First-principles data

| crystal | symmetry | method | result |
|---|---|---|---|
| CuBe2AlTe4 | I-4 | r2SCAN+rVV10 | calculated band gap 1.87 eV |
| Cl2 Cs1 H1 I2 | C2/m | vdW-DF-cx | density 3.79 g/cm³; energy above competing phases 42 meV/atom |
| antiperovskite Lu$_{3}$InN | - | GGA-PBEsol | phonon-limited resistivity at 300 K along the best direction 21.10 μΩ cm; ratio of the highest to the lowest resistivity by direction 1.00; resistivity at 300 K of a square wire 8 nm wide 47.6 μΩ cm |
| K6 O4 Sr1 | P-43m | r2SCAN meta-GGA | calculated band gap 2.16 eV |